Calculated properties

r2SCAN+rVV10 on rescaled r2SCAN geometries predicts that the V_Al–F complex in nickel monoaluminide (NiAl) (space group Pm-3m) (2-fold Al-coordinated F, one Ni atom transferred from the Ni to the Al sublattice) (remark: not checked against measurements; the lone vacancy reconstructs, with one Ni atom moved from its own site to a site of Al) has a binding energy of interstitial fluorine to the vacancy excluding ZPE (positive for attraction) of 2.02 eV and an E<sub>b</sub>(F–vacancy) for interstitial F (positive = bound, incl. r²SCAN ZPE) of 2.04 eV.
RPBE on rescaled r2SCAN geometries predicts that the V_W–F complex in tungsten mononitride (WN) (space group Pm-3m) (F coordination: 3 W, host N off-site) (remark: not checked against measurements; the lowest interstitial has a host atom off its site, which may take a high barrier to reach; in the undisturbed crystal it would dissolve less, bind to vacancies much more strongly and perhaps move faster) has a binding energy of interstitial fluorine to the vacancy excluding ZPE (positive for attraction) of 3.36 eV and an E<sub>b</sub>(F–vacancy) for interstitial F (positive = bound, incl. r²SCAN ZPE) of 3.36 eV.
r²SCAN predicts that one fluorine atom captured by a single vacancy in tungsten (W) (space group Im-3m) (F coordinated by 5 W) (remark: not checked against measurements) has a binding energy of interstitial fluorine to the vacancy excluding ZPE (positive for attraction) of 4.21 eV and an E<sub>bind</sub>(F_i–vacancy) incl. ZPE (attraction positive) of 4.26 eV.
r²SCAN predicts that the V_Mo–F complex in trimolybdenum silicide (Mo<sub>3</sub>Si) (space group Pm-3n) (F coordination: 3 Mo + 3 Si) (remark: not checked against measurements) has a binding energy of interstitial fluorine to the vacancy excluding ZPE (positive for attraction) of 3.32 eV and an E<sub>bind</sub>(F_i–vacancy) incl. ZPE (attraction positive) of 3.35 eV.